Simulation summary

According to PBEsol on HSE06 geometries, S incorporated on the P sublattice neighboring S incorporated on the P sublattice (S_P–S_P) in 3C-gallium phosphide (charge +1, spin 1/2, about C2v symmetry, nucleus: P with 4 Ga at 2.35 to 2.39 Å, 2.39 Å from the atom with the most spin, mean of 2 alike) (remark: this charge is never the stable one; the isotropic part lacks core polarization; in a test radical the isotropic part was over 25% off the all-electron value) has a ³¹P isotropic hyperfine interaction a_iso of 92.7 MHz and a ³¹P dipolar HFC A_dip (A∥ = A_iso + 2A_dip) of 15.2 MHz.